Computed values

With r²SCAN+rVV10, we obtain for KTbGeS4 (P21) a bulk/shear modulus ratio of 1.67, a P-wave velocity VP of 3.73 km/s, a shear-wave speed cs of 2.15 km/s, an average sound velocity of 2.39 km/s, a TD of 244 K and a minimum lattice thermal conductivity of 0.53 W m-1 K-1.

With r2SCAN meta-GGA, we obtain for Na₃AgO₂ (Ibam) a bulk/shear modulus ratio of 1.86, a P-wave velocity VP of 5.01 km/s, a shear-wave speed cs of 2.80 km/s, an average sound velocity of 3.12 km/s, a TD of 382 K and a minimum lattice thermal conductivity of 1.0 W m-1 K-1.

Calculations on BiScF6 (R-3) with r2SCAN meta-GGA yield a bulk/shear modulus ratio of 0.47, a P-wave velocity VP of 2.37 km/s, a shear-wave speed cs of 1.77 km/s, an average sound velocity of 1.90 km/s, a TD of 217 K and a minimum lattice thermal conductivity of 0.49 W m-1 K-1.

Calculations on Sc₃MgGa₂ (P4/mmm) with r2SCAN meta-GGA (remark: metallic, and in good metals electrons carry most of the heat) yield a bulk/shear modulus ratio of 1.82, a P-wave velocity VP of 5.43 km/s, a shear-wave speed cs of 3.06 km/s, an average sound velocity of 3.40 km/s, a TD of 373 K and a minimum lattice thermal conductivity of 0.87 W m-1 K-1.

With r²SCAN+rVV10, we obtain for K2NiAs2 (Cmcm) a bulk/shear modulus ratio of 1.76, a P-wave velocity VP of 3.56 km/s, a shear-wave speed cs of 2.02 km/s, an average sound velocity of 2.25 km/s, a TD of 227 K and a minimum lattice thermal conductivity of 0.49 W m-1 K-1.

Calculations on BaMn₂F₆ (P3̄1m) with r²SCAN+U yield a bulk/shear modulus ratio of 3.20, a P-wave velocity VP of 4.58 km/s, a shear-wave speed cs of 2.15 km/s, an average sound velocity of 2.42 km/s, a TD of 282 K and a minimum lattice thermal conductivity of 0.76 W m-1 K-1.

Calculations on ScTaCo2 (P4/mmm) with r2SCAN meta-GGA (remark: metallic, and in good metals electrons carry most of the heat) yield a bulk/shear modulus ratio of 1.83, a P-wave velocity VP of 5.21 km/s, a shear-wave speed cs of 2.93 km/s, an average sound velocity of 3.25 km/s, a TD of 392 K and a minimum lattice thermal conductivity of 1.0 W m-1 K-1.

Calculations on Pd₂PtAs (Cmcm) with r2SCAN meta-GGA (remark: metallic, and in good metals electrons carry most of the heat) yield a bulk/shear modulus ratio of 6.47, a P-wave velocity VP of 4.04 km/s, a shear-wave speed cs of 1.45 km/s, an average sound velocity of 1.64 km/s, a TD of 196 K and a minimum lattice thermal conductivity of 0.62 W m-1 K-1.

Calculations on Sc₂Co (I4/mcm) with r2SCAN meta-GGA (remark: metallic, and in good metals electrons carry most of the heat) yield a bulk/shear modulus ratio of 6.14, a P-wave velocity VP of 4.54 km/s, a shear-wave speed cs of 1.66 km/s, an average sound velocity of 1.89 km/s, a TD of 212 K and a minimum lattice thermal conductivity of 0.62 W m-1 K-1.

With r²SCAN+U, we obtain for LiFeW2O8 (C2/c) a bulk/shear modulus ratio of 1.90, a P-wave velocity VP of 5.34 km/s, a shear-wave speed cs of 2.97 km/s, an average sound velocity of 3.31 km/s, a TD of 445 K and a minimum lattice thermal conductivity of 1.3 W m-1 K-1.

With r2SCAN meta-GGA, we obtain for Sc₂SnC MAX phase (remark: metallic, and in good metals electrons carry most of the heat) a bulk/shear modulus ratio of 1.47, a P-wave velocity VP of 6.18 km/s, a shear-wave speed cs of 3.69 km/s, an average sound velocity of 4.09 km/s, a TD of 462 K and a minimum lattice thermal conductivity of 1.1 W m-1 K-1.

Calculations on Sc₄Ru₃Au (P4/mmm) with r2SCAN meta-GGA (remark: metallic, and in good metals electrons carry most of the heat) yield a bulk/shear modulus ratio of 2.43, a P-wave velocity VP of 5.18 km/s, a shear-wave speed cs of 2.67 km/s, an average sound velocity of 2.99 km/s, a TD of 346 K and a minimum lattice thermal conductivity of 0.89 W m-1 K-1.

With r²SCAN+rVV10, we obtain for BaZnTiSe4 (P4/nbm) a bulk/shear modulus ratio of 1.80, a P-wave velocity VP of 3.45 km/s, a shear-wave speed cs of 1.95 km/s, an average sound velocity of 2.17 km/s, a TD of 210 K and a minimum lattice thermal conductivity of 0.43 W m-1 K-1.

Calculations on Sr₂Ag₆Zn (P3̄m1) with r2SCAN meta-GGA (remark: metallic, and in good metals electrons carry most of the heat) yield a bulk/shear modulus ratio of 4.32, a P-wave velocity VP of 3.23 km/s, a shear-wave speed cs of 1.36 km/s, an average sound velocity of 1.54 km/s, a TD of 163 K and a minimum lattice thermal conductivity of 0.42 W m-1 K-1.

Calculations on Y₄CTe₂Se (P2/m) with r2SCAN meta-GGA (remark: metallic, and in good metals electrons carry most of the heat) yield a bulk/shear modulus ratio of 1.53, a P-wave velocity VP of 4.95 km/s, a shear-wave speed cs of 2.93 km/s, an average sound velocity of 3.24 km/s, a TD of 332 K and a minimum lattice thermal conductivity of 0.71 W m-1 K-1.

With r2SCAN meta-GGA, we obtain for Au₂AgIn (Pmmn) (remark: metallic, and in good metals electrons carry most of the heat) a bulk/shear modulus ratio of 5.71, a P-wave velocity VP of 3.15 km/s, a shear-wave speed cs of 1.19 km/s, an average sound velocity of 1.35 km/s, a TD of 152 K and a minimum lattice thermal conductivity of 0.44 W m-1 K-1.

With r²SCAN+U, we obtain for LiCoInF6 (P42nm) a bulk/shear modulus ratio of 2.45, a P-wave velocity VP of 5.12 km/s, a shear-wave speed cs of 2.63 km/s, an average sound velocity of 2.95 km/s, a TD of 384 K and a minimum lattice thermal conductivity of 1.1 W m-1 K-1.

Calculations on HfZr₂Fe₉ (R3̄m) with r2SCAN meta-GGA (remark: metallic, and in good metals electrons carry most of the heat) yield a bulk/shear modulus ratio of 1.80, a P-wave velocity VP of 5.68 km/s, a shear-wave speed cs of 3.21 km/s, an average sound velocity of 3.57 km/s, a TD of 439 K and a minimum lattice thermal conductivity of 1.1 W m-1 K-1.

With r2SCAN meta-GGA, we obtain for HoWC₂ (Pnma) (remark: metallic, and in good metals electrons carry most of the heat) a bulk/shear modulus ratio of 1.76, a P-wave velocity VP of 5.69 km/s, a shear-wave speed cs of 3.23 km/s, an average sound velocity of 3.60 km/s, a TD of 457 K and a minimum lattice thermal conductivity of 1.2 W m-1 K-1.

With r2SCAN meta-GGA, we obtain for GaAl₂N₃ (Cm) a bulk/shear modulus ratio of 1.64, a P-wave velocity VP of 9.36 km/s, a shear-wave speed cs of 5.42 km/s, an average sound velocity of 6.02 km/s, a TD of 812 K and a minimum lattice thermal conductivity of 2.3 W m-1 K-1.

With r²SCAN+rVV10, we obtain for K₃BiAs₆Se₁₂ (P3̄) a bulk/shear modulus ratio of 1.63, a P-wave velocity VP of 2.77 km/s, a shear-wave speed cs of 1.61 km/s, an average sound velocity of 1.79 km/s, a TD of 174 K and a minimum lattice thermal conductivity of 0.36 W m-1 K-1.

With r2SCAN meta-GGA, we obtain for ScCo₃Al₂ (P3̄m1) (remark: metallic, and in good metals electrons carry most of the heat) a bulk/shear modulus ratio of 1.40, a P-wave velocity VP of 6.56 km/s, a shear-wave speed cs of 3.97 km/s, an average sound velocity of 4.39 km/s, a TD of 561 K and a minimum lattice thermal conductivity of 1.5 W m-1 K-1.

With r2SCAN meta-GGA, we obtain for Ir₄Ga₃Al (P4/mmm) (remark: metallic, and in good metals electrons carry most of the heat) a bulk/shear modulus ratio of 3.20, a P-wave velocity VP of 4.81 km/s, a shear-wave speed cs of 2.26 km/s, an average sound velocity of 2.54 km/s, a TD of 316 K and a minimum lattice thermal conductivity of 0.90 W m-1 K-1.

With r²SCAN+U, we obtain for Ba2NiO4 (I4/mmm) (remark: metallic, and in good metals electrons carry most of the heat) a bulk/shear modulus ratio of 2.01, a P-wave velocity VP of 4.96 km/s, a shear-wave speed cs of 2.71 km/s, an average sound velocity of 3.03 km/s, a TD of 367 K and a minimum lattice thermal conductivity of 0.96 W m-1 K-1.